Compound; Space group; System; Theory; Remark; Result
Al3InAs4; P-43m; pressure: 6 GPa; r2SCAN0; -; calculated direct gap Eg,dir 2.964 eV
Si3C; P6_3mc; -; HSE; -; heat of formation 0.3 eV/atom
WMo2AlN4; P3m1; -; r²SCAN; -; calculated band gap Eg 0.0 eV
SrCu2SiS4; I-42m; -; MACE-MPA-0 (machine-learned potential); doubtful: it relaxed to a cell whose proportions differ from the given one's by over 8%; cell volume per atom 21 A^3/atom
AgAuCuSbSe4; P222; -; GGA-PBEsol; -; "mass per unit volume 7.700 g cm⁻³; ⟨dNN⟩ 2.567 Å; unit cell dimension a 5.516 Å; length of lattice vector b 5.554 Å; lattice constant c 5.673 Å; average distance from the Se site to its 4 nearest neighbors 2.683 Å"
Zr6Sn2O; Fm-3m; -; PET-OMat-S (machine-learned potential); doubtful: the cell is unstable against strain in DFT; "single-crystal elastic constant C11 113.5 GPa; single-crystal elastic constant C12 117.1 GPa; single-crystal elastic constant C44 50.70 GPa"
Mg2ZnO3; Immm; pressure: 2 GPa; DD-RSH-CAM; -; calculated direct gap Eg,dir 6.945 eV
SrCuO2; Cmcm; [010]–[001] shear strain: +3.6%; r²SCAN; -; "DOS within ~0.2 eV of EF 0.167 states/eV per atom; energy relative to the unstrained structure 4.525 meV/atom; shear component of the stress tensor 2.822 GPa"
NbSe2Br2; C2/m; lattice parameters set to NbSe2I2 values; HSE06+D3; without LO-TO splitting; maximum zone-center phonon frequency (no LO-TO splitting) 355 cm-1
Pt2CuAl; P4/mmm; -; PET-OMAD-S (machine-learned potential); -; "single-crystal elastic constant C44 96.08 GPa; Poisson's ratio νH in the Hill approximation 0.313; speed of sound (longitudinal, polycrystalline) 4.610 km/s; speed of sound (shear waves, polycrystal) 2.405 km/s; elastic Debye temperature θD 335.6 K"
RuPd5; P-62m; +3% [11-20] uniaxial strain, lateral dimensions fixed; r²SCAN; -; "DOS within ~0.2 eV of EF 1.917 states/eV per atom; energy relative to the unstrained structure 11.31 meV/atom; uniaxial stress (tension positive) 7.661 GPa"
CuAl; Pmmm; on the lattice of PtAl; WC; -; DOS within ~0.2 eV of EF 0.380 states/eV per atom
MoSi; P4/nmm; -; r²SCAN; -; bulk modulus 233 GPa
BaLaPd2Sb2; P-3m1; -; GGA-PBEsol; -; resistivity ρ at 300 K 29 μΩ cm
Sn2GeSi; P-4m2; -; GFN1-xTB (tight binding); -; "single-crystal elastic constant C44 20.28 GPa; Poisson's ratio νH in the Hill approximation 0.377; HV (empirical estimate) 2.674 GPa; speed of sound (longitudinal, polycrystalline) 4.223 km/s; speed of sound (shear waves, polycrystal) 1.877 km/s; elastic Debye temperature θD 207.9 K"
InGa3P3Sb; P3m1; -; PBEsol+D3(BJ); doubtful: it includes the strain energy of another functional's geometry; heat of formation -0.2 eV/atom